| crystal | symmetry | case | functional | remark | result | measured |
|---|---|---|---|---|---|---|
| Cu2MnTe3 | Imm2, orthorhombic | - | r2SCAN, for the best-conducting or the mean polarisation | - | lowest plasmon energy for the most conductive or the average polarisation 1.92 eV | - |
| CsO6SbTe | Imma, orthorhombic | - | a fit to the RPA's screening (on r2SCAN's bands) | - | inverse screening length μ 1.37 Å⁻¹ | - |
| tetradymite-type Hf2PTe2 | R-3m, rhombohedral | - | r2SCAN+rVV10 | - | modulus of rigidity 30 GPa; E-modulus 74 GPa | - |
| Ge3SnTe4 | R3m, rhombohedral | - | Boltzmann equation in r2SCAN+rVV10 | - | fraction of the phonon thermal conductivity carried by interband tunneling at 300 K (r2SCAN BTE) 8.00 %; κL,max/κL,min at 300 K (r2SCAN, BTE) 1.23; lattice thermal conductivity along the least conductive direction at 300 K (BTE, r2SCAN) 2.03 W m⁻¹ K⁻¹; average frequency-normalised phonon linewidth at 300 K (Boltzmann transport, r2SCAN) 2.10 %; average κ_lat (r2SCAN+vdW, 300 K) 2.35 W m⁻¹ K⁻¹ | - |
| pseudowollastonite-type GeO3Sr | - | - | r2SCAN with independent particles and HSE06's gap, at long wavelengths | - | independent-particle birefringence Δn in the long-wavelength limit 0.072; static refractive index in the independent-particle approximation 1.68 | - |
| Cu3Se4V | P-43m, cubic | - | ensemble Monte Carlo (on r2SCAN's valleys corrected by HSE06) | - | drop in electron drift velocity from its peak to its value at twice the peak field 6 %; maximum electron drift velocity 0.18 10⁷ cm/s; E-field to attain 90% of max. electron velocity 140 kV/cm; longitudinal electron mobility (∥ E, Monte Carlo) 22 cm²/Vs; mean electron energy ⟨E⟩ (F = 100 kV/cm) 0.062 eV; average electron transit velocity for the first 50 nm traveled in a 100 kV/cm field 0.14 10⁷ cm/s | - |
| CaO4Sr | C2, monoclinic | temperature: 600, bands: hse06, doping: 19 | r2SCAN's bands fitted to HSE06's (with spin-orbit coupling) | - | HSE06+SOC band gap of the bands used (negative for band overlap) 5.12 eV | - |
| cavoite (CaO7V3) | - | temperature: 300 | Boltzmann equation in the hybrid HSE06 | without scattering by spins | HSE06 lattice thermal conductivity κ_lat at 300 K, averaged over x, y and z 4.98 W m⁻¹ K⁻¹; HSE06-BTE phonon thermal conductivity at 300 K, minimised over all directions 2.01 W m⁻¹ K⁻¹; anisotropy factor κ_lat(max)/κ_lat(min) at T = 300 K from the BTE with the HSE06 hybrid functional 3.28 | - |
| ilmenite-type GeMnO3 | R-3, rhombohedral | - | r2SCAN with independent particles and HSE06's gap, where absorption reaches 1 per μm | by direct transitions alone, 0.56 eV above the indirect gap | absorption onset (α = 1 μm⁻¹) 4.06 eV | - |
| CsLiSe2Zn | I-4m2, tetragonal | - | r2SCAN | - | magnetization M 0.00 μB/atom | - |
| Ta11W5 | Pm | - | r2SCAN, from the optical spectrum | - | conduction-electron plasma energy 7.13 eV | - |
| CaCu9Cd2 | P4/mbm | - | r2SCAN | - | average volume per atom 14.4 A^3/atom | - |
| Ag3O4V | I-42m, tetragonal | - | r2SCAN+rVV10 | - | crystal density 6.11 g/cm3; signed distance to the hull of all other phases (positive above) 46 meV/atom; atomisation energy per atom 4.46 eV per atom | - |
| AsCdGaS(01-15) | R3m, rhombohedral | - | r2SCAN | may be polar | surface energy per unit area 0.79 J/m^2 | - |
| hcp Hf | P6_3/mmc, hexagonal | - | r2SCAN | - | modulus of rigidity 62 GPa; E-modulus 157 GPa | shear modulus = 56 GPa (293 K), Young's modulus = 141 GPa (hcp) |
| Si2Te | Cmcm, orthorhombic | - | vdW-DF-cx | - | calculated energy gap 0.00 eV | - |
| stibioclaudetite (AsO3Sb) | - | - | HSE06+D3 | - | formation energy per atom -1.26 eV per atom | - |
| AgInSSe | I2_12_12_1, orthorhombic | - | HSE06 | - | calculated minimum direct band gap 1.23 eV | - |
| FeLi2O12ScSi4 | C2, monoclinic | - | r2SCAN+U | - | d33,max 1.1 pC/N; maximum longitudinal piezoelectric stress coefficient 0.17 C/m²; max. clamped-film piezoelectric constant e31,f 0.13 C/m²; hydrostatic charge constant (dh) 1.1 pC/N; minimum principal strain per unit electric field along the polar axis -0.1 pC/N; largest shear component of the piezoelectric tensor dij 1.67 pC/N | - |
| Mg6Au | Cmcm | (100) surface | r2SCAN | - | vacuum work function 3.46 eV | - |
| BLaS3 | Pna2_1, orthorhombic | - | r2SCAN | - | lattice contribution to the thermal conductivity along a at 300 K (Boltzmann transport, r2SCAN functional) 1.14 W m⁻¹ K⁻¹; κL along b at 300 K (r2SCAN, phonon BTE) 1.62 W m⁻¹ K⁻¹; lattice thermal conductivity along [001] at 300 K obtained by solving the BTE with r2SCAN force constants 2.15 W m⁻¹ K⁻¹; r2SCAN BTE mean free path Λ50 at 50% thermal conductivity accumulation at 300 K 33.2 nm; isotropic average of the lattice thermal conductivity tensor at 300 K without isotopic disorder (phonon Boltzmann equation, r2SCAN meta-GGA) 1.65 W m⁻¹ K⁻¹; four-phonon contribution to the total scattering rate of heat-carrying phonons at 300 K (BTE, r2SCAN) 7.0 % | - |
| Mn3Pt7 | C2/m, monoclinic | - | r2SCAN | - | bulk modulus B0 211 GPa | - |
| AlP | F-43m | temperature: 300, grain: 20 | Boltzmann equation in PET-MAD, on a structure that the potential relaxed and DFT didn't | - | wave-like tunneling fraction of κL at 300 K from the Boltzmann transport equation with a machine learning potential 0.59 %; fraction of the scattering of heat-carrying phonons arising from four-phonon (4ph) processes at 300 K in a Boltzmann transport calculation with a machine learning interatomic potential (MLIP) 9.5 %; phonon mean free path at 50% cumulative lattice thermal conductivity at 300 K (BTE, machine-learning potential) 185.1 nm; κL along a at 300 K (MLIP, BTE) 112.78 W m⁻¹ K⁻¹; κL along b at 300 K (BTE, MLIP) 112.78 W m⁻¹ K⁻¹; lattice contribution to the c-axis thermal conductivity at 300 K from Boltzmann transport theory with a machine learning potential (MLP) 112.78 W m⁻¹ K⁻¹ | thermal conductivity = 92 W/(m K) (cubic), thermal conductivity = 0.9 W/(cm K) (300 K) |
| Na2O7TeU | Ama2, orthorhombic | - | r2SCAN | - | crystal density 5.89 g/cm3; signed distance to the hull of all other phases (positive above) -46 meV/atom; atomisation energy per atom 4.96 eV per atom | - |
| monticellite (CaMgO4Si) | Pnma, orthorhombic | - | r2SCAN | - | crystal density 3.07 g/cm3; signed distance to the hull of all other phases (positive above) -14 meV/atom; atomisation energy per atom 6.04 eV per atom | density = 3.116 g/cm³ (monticellite (olivine), single crystal, 298 K) |
| BaPbZn(0001) | P6_3/mmc, hexagonal | - | r2SCAN+rVV10 | - | vacuum work function 1.45 eV | - |
| Ba2Ge5O18Si3 | P-6, hexagonal | - | HSE06 | - | calculated minimum direct band gap 5.53 eV; calculated Eg^SOC 5.33 eV | - |
| HfNiAu | P-6m2 | - | r2SCAN | - | crystal density 14.60 g/cm3; signed distance to the hull of all other phases (positive above) 239 meV/atom; atomisation energy per atom 5.14 eV per atom; D(EF) 0.78 per eV per atom | - |
| CaCrO6Te | P-31c, trigonal | - | r2SCAN | - | bulk modulus B0 113 GPa | - |
| S2SeZn3 | Imm2, orthorhombic | - | r2SCAN | - | magnetization M 0.00 μB/atom | - |
| La3OSi2(110) | C2/c, monoclinic | - | r2SCAN | - | vacuum work function 1.90 eV | - |
| MgN6Zr5 | C2/m, monoclinic | - | r2SCAN | - | ρ(300 K) for 8 nm × 8 nm wire (r2SCAN, SOC-corrected where applicable) 34.9 μΩ·cm; electron Drude lifetime τD at T = 300 K from r2SCAN, with spin–orbit correction if any 6.4 fs; Ziman resistivity ρe-ph at T = 77 K 1.92 μΩ·cm; plasma frequency (r2SCAN, with any SOC correction) 5.70 eV; r2SCAN phonon-limited temperature coefficient of resistivity α at 300 K with any correction for spin-orbit coupling 0.441 % per K; resistivity along the most resistive direction divided by that along the least resistive (r²SCAN, any spin-orbit correction included) 1.69 | - |